DFT results

Within r2SCAN + spin-orbit coupling, holes in Al2GaCu3Se6 (C2) (remark: The undoped crystal's own electrons and holes change the coefficient by 10 μV/K or more up to 10¹⁸ per cm³ at 900 K, and the second set's often at heavier doping and lower temperature too. Those values hang on the gap, and on giving electrons and holes the same relaxation time. r2SCAN usually makes a gap too narrow. HSE06 gives these bands a gap of 1.87 eV) is found to have a peak τ-scaled power factor σS²/τ at 300 K under the constraint abs(S) ≥ 100 μV K⁻¹ of 9.6 ×10¹⁰ W/(m K² s).